rhombohedral In5P3As2 in R3m by PBEsol+D3(BJ) (remark: doubtful: it includes the strain energy of another functional's geometry) => formation energy -0.14 eV per atom
trigonal Pt2Ge in P31m by GGA-PBEsol => lattice constant a 6.786 Å, lattice constant c 3.432 Å
cubic SiGe7 in P-43m by LDA => highest zone-centre vibration of the computed cell 385.8 cm⁻¹, energy of mixing from Si and Ge in the Fd-3m structure 5.685 meV/atom
cubic KCsSiF6 in F-43m by SevenNet-l3i5 (machine-learned potential) => bulk modulus 15 GPa
monoclinic Ru2GeSi in P21 by rSCAN (remark: doubtful: the gap is so narrow that the bands may be inverted) => electron effective mass 1.10 electron masses
clinopyroxene MgGeO3(001) surface in C2/c, 5.1 Å thick film by GGA-PBEsol (remark: doubtful: the cells may differ in a second way, such as a distortion that only some of them made, so their differences needn't come from the stated change) => surface energy 1.17 J/m²
half-Heusler BiCuMg in F-43m by GGA-PBEsol => lattice constant a 6.335 Å; vs measured: a = 6.269 Å (cubic)
CaC2-type LuC2(100) surface in I4/mmm, 8.8 Å thick film by GGA-PBEsol => density of states within about 0.2 eV of the Fermi level 0.301 states/eV per atom